First-principles data

## substitutional Ni on the Mo site at the (112)[1-10] symmetric tilt grain boundary of C11b MoSi2, solute coverage 4.89 atoms/nm²
r²SCAN results
remark: the solute changed the boundary's structure
shortest Ni–Si interatomic distance: 2.18 Å
net Bader charge of the Ni solute atom: -0.79 e
increase in normal expansion over the pure, solute-free grain boundary: -0.20 Å